First-principles data

Ti8Co2ZnC8 (I4/mmm, no. 139)
functional: DFT (r2SCAN)
ΔEf: -0.8 eV/atom

Ti4Nb2Mn6Ge (R-3m, no. 166)
functional: DFT (r2SCAN)
ΔEf: -0.2 eV/atom

CsCrAs (P4/nmm)
functional: DFT (r2SCAN)
ΔEf: -0.4 eV/atom

YCr2Mo5O12 (R3, no. 146)
functional: r2SCAN+U
ΔEf: -2.3 eV/atom

Ti2Pt3Ag (Pmma, no. 51)
functional: DFT (r2SCAN)
ΔEf: -0.8 eV/atom

NiCoMnMo4B7N7Se2S6Cl6 (P3, no. 143)
functional: r2SCAN+rVV10
ΔEf: -1.2 eV/atom

ZnTa2O5 (P2_1/c, no. 14)
functional: DFT (r2SCAN)
ΔEf: -2.6 eV/atom

Mg11V5O16 (P4/mmm, no. 123)
functional: r2SCAN+U
ΔEf: -2.8 eV/atom